Simulation summary

| Compound | Space group | System | Theory | Remark | Result |
|---|---|---|---|---|---|
| IrAu2CdZn4 | R-3m, No. 166 | - | MACE-MPA-0 (machine-learned potential) | - | formation energy -0.12 eV/atom |
| dimolybdenum nitride (Mo2N) | R-3m, No. 166 | +1.5% uniaxial strain along [0001], other dimensions held | PBE | - | density of states within about 0.2 eV of the Fermi level 0.568 states/eV per atom; mean Fermi velocity 4.015 10⁵ m/s |
| ordered In0.75Ga0.25S | P3m1, No. 156 | on the lattice of In3GaSe4 | PBEsol+D3 | - | hole mass (harmonic mean over directions) 0.439 m_e |
| Ag3NbS4 | P-43m, No. 215 | - | PBEsol | - | calculated smallest direct gap 1.994 eV |
| SrGaGeH | P3m1, No. 156 | +1% biaxial strain in the (10-10) plane | PET-OMat-S+D3(BJ) (machine-learned potential) | - | lowest optical phonon at the zone centre (negative if imaginary) 120.0 cm⁻¹ |
| As2Se3 | - | sheet, +2.4% uniaxial strain along a shortest lattice vector | LDA | - | electron affinity 4.83 eV |
| Li3As | P6/mmm | - | PBE | - | elastic constant C33 73.38 GPa; elastic constant C44 2.06 GPa; Poisson's ratio (Hill average) 0.291 |
| Au2NiIn | Pmmm, No. 47 | - | PBE | - | bulk modulus 142 GPa |
| SrEu | Cmmm, No. 65 | - | PBEsol | - | formation energy 0.03 eV/atom |
| GaBP2 | P3m1, No. 156 | -2% uniaxial strain along [0001] | PET-MAD-S 1.6 (machine-learned potential) | without LO-TO splitting | highest zone-center phonon frequency 744 cm-1 |
| Sr2TiSnO6 | P4mm, No. 99 | +2.25% biaxial strain in the (001) plane, other dimensions held | PBE | - | mean electron effective mass 0.56 m_e |
| Ta4Nb2N3 | Cm, No. 8 | -1% biaxial strain in the (001) plane | PBEsol | - | volume 13.0 Å³/atom |